Calculated properties

1. slab model of the orthorhombic Pca21 HfO2 (101) surface (free-standing, 8 cation layers), polar axis along c, N-for-O substitution on the positive face and H⁺ adsorption on the negative face, 1 of each per 36 Å² cell: one-shot HSE06 on r²SCAN+rVV10 orbitals and geometries (remark: not checked against measurements) γ_surf (mean of both faces, relative to the crystal and free NH3 and H2O at 0 K) 1.92 J/m^2, energy with respect to the bulk monoclinic (P21/c) phase and isolated NH3 and H2O molecules at 0 K 616.8 meV per cation, parent bulk phase energy with the monoclinic (P21/c) bulk set to zero 71.9 meV per cation, reaction energy ΔEr of the bare film with NH3, releasing H2O, per pair of charges placed on the faces (negative if exothermic) -0.055 eV
2. m-ZrO2 (011) slab in vacuum (P21/c, 8 cation layers), 1 O per face in a 38 Å² surface unit cell, each replaced with 2 F: r²SCAN on r²SCAN+rVV10 geometries (remark: not checked against measurements) γ_surf (mean of both faces, relative to the crystal and free HF and H2O at 0 K) 0.21 J/m^2, energy with respect to the bulk monoclinic (P21/c) phase and isolated HF and H2O molecules at 0 K 62.9 meV per cation, ΔE per O → 2 F exchange vs. the bare slab (HF in, H2O out, negative if favorable) -3.259 eV, magnitude of the vacuum-level offset between the two faces 0.00 eV
3. a free-standing (-101) film of 8 cation layers cut from monoclinic (P21/c) Hf0.5Zr0.5O2, Hf and Zr in alternate planes, with 3 H2O taken up on each face per 35 Å² cell: LDA on r²SCAN+rVV10 geometries (remark: the same calculation in r2SCAN+rVV10 missed its lab check) γ_surf (mean of both faces, relative to the crystal and free H2O at 0 K) -0.68 J/m^2, adsorption energy per H2O relative to the bare film (negative if favorable) -1.648 eV